First-principles data

formula	symmetry	system	method	remark	calculated VBM–CBM gap [eV]	lab value
GeSi	Cm, monoclinic	-	GW (G₀W₀@PBE)	doubtful: the step to a band edge, which was taken from another method's bands, may not hold here	0.76	Si0.5Ge0.5 (alloy, amorphous): optical gap 1.45 eV (film, hydrogenated a-Si,Ge:H, about 50 at.% Ge, glow discharge, Tauc plot)
In2PAs	P-4m2	-	HSE03	-	0.69	-
W2Se3Te	P3m1	-	HSE06@PBE	-	1.26	-
NbO6ScSr2	Amm2, orthorhombic	+1.5% (010) biaxial strain	HSEsol	doubtful: the step to a band edge, which was taken from another method's bands, may not hold here	2.96	-